Calculated properties

At the r2SCAN level, Nb7C2 (I4/mmm) shows a net magnetization of 0.00 μB/atom. At the r2SCAN level, Cu3O2 (Cmmm) shows a net magnetization of 0.00 μB/atom. According to r2SCAN, Na3MoN3 (C2/m) has a net magnetization of 0.00 μB/atom. At the r2SCAN level, InZr3N5 (Cmcm) shows a net magnetization of 0.00 μB/atom. According to r2SCAN, Mn2NiCuAl2 (C2/m) has a net magnetization of 0.00 μB/atom. At the r2SCAN level, W2RuSi3 (R-3m) shows a net magnetization of 0.00 μB/atom. According to r2SCAN, BaMg2Sn (Cmcm) has a net magnetization of 0.00 μB/atom. At the r2SCAN level, CoPd7Se8 (P-4) shows a net magnetization of 0.00 μB/atom. According to r2SCAN, zircon-type holmium orthovanadate (remark: 4f moments left out) has a net magnetization of 0.00 μB/atom. According to r²SCAN+rVV10, Mn2InTiTe5 (Pm) has a net magnetization of 0.00 μB/atom. At the r2SCAN level, Sr3RhO5 (C2/c) (remark: the magnetic order is undecided) shows a net magnetization of 0.11 μB/atom. At the r2SCAN level, CoPtGa2Te6 (P21/m) shows a net magnetization of 0.00 μB/atom. According to r2SCAN, ZrTi2Ni3As (P4/nmm) (remark: the magnetic order is undecided) has a net magnetization of 0.00 μB/atom. At the r2SCAN level, Os4Ir2B5 (P63/mmc) shows a net magnetization of 0.00 μB/atom. At the r2SCAN level, Gd2TaO5 (Pnma) shows a net magnetization of 0.00 μB/atom. According to LAK, Rb2SiP2 (Ibam) has a net magnetization of 0.00 μB/atom.